[PET-MAD-S 1.6 (machine-learned potential)] YPSe in P21/m, #11: V/N = 21.5 Å3/atom
[LDA] rock-salt indium monoselenide, (0 0 1) surface plane, 17.4 Å film (remark: doubtful: it includes the strain energy of another functional's geometry): γ_surf = 0.41 J/m2
[HSE06] MgLa2HfO6 in R-3, #148: computed E_gap = 6.31 eV
[PBEsol] InGaAl2N4 in P-42c, #112, substitutional germanium on the indium site, 1 in 4: computed largest gap near EF = 1.967 eV, computed electronic gap between occupied and empty levels = 0.000 eV
[r2SCAN+SOC] HfZr5NbN7 in R3m, neutral N vacancy (site 3 of 7), 42-atom cell, from the pure elements (remark: doubtful: it includes the strain energy of another functional's geometry): E_form = 2.34 eV
[PBEsol+D3(BJ)] Li2B2S5 in Cmcm, #63: computed largest gap near EF = 2.253 eV, computed electronic gap between occupied and empty levels = 2.253 eV
[PBEsol] C40 chromium disilicide, (0001) surface plane, 10.5 Å film: computed E_gap = 0.00 eV [measured: bulk CrSi2 (C40, P6222): band gap 0.35 eV (single crystal)]
[PBEsol] LaIrIn4 in Pmma, #51, (0 0 1) surface plane, 14.9 Å film: average DOS within approximately ±0.2 eV of the Fermi level = 0.432 states/eV per atom
[LDA] TiTaCu2Ge4 in P4mm, neutral Ta-on-Cu antisite, 32-atom cell: average DOS within approximately ±0.4 eV of the Fermi level = 0.331 states/eV per atom
[PBEsol] CoPTe in Pca21, #29: computed minimum direct band gap = 0.520 eV
[optB86b-vdW] InS (indium monosulfide), sheet: VBM depth below vacuum = 6.44 eV
[PBEsol] Ca4Ir4Ga2SiGe in I4mm, #107: average DOS within approximately ±0.4 eV of the Fermi level = 0.441 states/eV per atom, arithmetic mean of the Voigt and Reuss shear moduli = 49.04 GPa, VRH Young's modulus = 121.0 GPa, maximum phonon frequency at Γ (simulation cell) = 368.1 1/cm, energy relative to the composition-weighted average of Ca2Ir2GaSi and Ca2Ir2GaGe in their P4mm forms = -0.725 meV atom⁻¹, Poisson's ratio (Hill) = 0.234
[HSE06] Rb2PdCl3I in Amm2, #38, (1 1 0) surface plane, 6.2 Å film: computed minimum direct band gap = 2.807 eV
[SevenNet-0 (machine-learned potential)] In6PAs5 in Cm, #8: arithmetic mean of the Voigt and Reuss shear moduli = 18.05 GPa, VRH Young's modulus = 47.56 GPa, maximum phonon frequency at Γ (simulation cell) = 280.4 1/cm, Poisson's ratio (Hill) = 0.317, empirically estimated Vickers hardness = 2.726 GPa, longitudinal sound velocity vl (polycrystalline) = 3.593 km/s
[EAM (force field)] TaPt3Ni in C2/c, #15, (0 0 1) surface plane, 8.9 Å film: γ_surf = 2.00 J/m2
[SevenNet-0 (machine-learned potential)] Ta2WN3 in P3, #143, substitutional hafnium on the tungsten site, 1 in 6: substitution energy = -2.79 eV
[r2SCAN] Sn2Si4C5Ge in P2, #3, neutral carbon vacancy defect (site 2 of 3), 48-atom cell: average nearest-neighbor outward relaxation at the defect site = -0.009 Å, maximum atomic displacement in the host lattice = 0.399 Å
[EAM (force field)] Ta8Au in I4/mmm, #139: V/N = 18.2 Å3/atom
[HSE06] SrCa3Ag2Pd2 in P-4m2: average DOS within approximately ±0.4 eV of the Fermi level = 0.371 states/eV per atom
[PET-OMat-S (machine-learned potential)] Sc2RhZn in P4/mmm, #123, (1 1 0) surface plane, 9.1 Å film: γ_surf = 1.24 J/m2
[r2SCAN] Sc4As3S in Cmmm, #65, substitutional indium on the scandium site (next to 4 As and 2 S), 1 in 16: unit-cell edge length a = 7.697 Å, lattice constant b = 10.85 Å, cell parameter along the c axis = 3.856 Å, average distance from the dopant site to its 6 nearest neighbors = 2.793 Å, relative change in mean atomic volume = 1.476 %
[LDA] Y2NiIn in P4/mmm, #123, (1 1 0) surface plane, 9.6 Å film (remark: doubtful): average DOS within approximately ±0.2 eV of the Fermi level = 0.657 states/eV per atom
[r2SCAN] W3Si5C8 in Pm, #6, substitutional boron on the carbon site (site 7 of 8), 1 in 16: substitution energy = 0.68 eV
[PBEsol] FeNi6Ag in P4/mmm: average DOS within approximately ±0.4 eV of the Fermi level = 1.040 states/eV per atom, spin polarisation near the Fermi level = -52.21 %, largest single-site spin moment (m_max) = 2.783 μB
[HSE06] YCd2BiO6 in R3, #146, neutral cadmium vacancy defect (site 2 of 2), 30-atom cell, from the pure elements (remark: doubtful: it includes the strain energy of another functional's geometry): E_form = 6.03 eV
[PBEsol] Cd4Hg4TeS7 in P1, #1: formation energy from the elements = -0.36 eV atom⁻¹
[SCAN+rVV10] Nb2WVS8 in Pmm2, #25, neutral sulfur vacancy defect (site 3 of 4), 24-atom cell: average DOS within approximately ±0.4 eV of the Fermi level = 0.540 states/eV per atom
[r2SCAN] CaLaCuSe2Te in Cmcm, #63: computed largest gap near EF = 1.177 eV, computed electronic gap between occupied and empty levels = 1.177 eV
[HSE06] Zr2Fe3Ge in P63/mmc, #194, neutral zirconium vacancy defect, 36-atom cell, from the pure elements (remark: doubtful: it includes the strain energy of another functional's geometry): E_form = 2.36 eV
[r2SCAN] Ba15LaBi4Se8 in Pm: average DOS within approximately ±0.4 eV of the Fermi level = 0.680 states/eV per atom
[r2SCAN] Zr2PdAl3 in R-3m, #166, substitutional vanadium on the zirconium site, 1 in 8: unit-cell edge length a = 5.336 Å, cell parameter along the c axis = 12.49 Å, average distance from the dopant site to its 16 nearest neighbors = 3.097 Å, relative change in mean atomic volume = -1.312 %
[rev-vdW-DF2] Al3N2As in P3m1, neutral Al vacancy (site 6 of 6), 36-atom cell, from the pure elements (remark: doubtful: it includes the strain energy of another functional's geometry): E_form = 1.41 eV